We ran r2SCAN on CuYMgAsP [Cm, monoclinic] and found that its mean bond length at the P site for 7-fold coordination is 2.680 angstrom and its mean bond length at the As site for 7-fold coordination is 2.716 angstrom.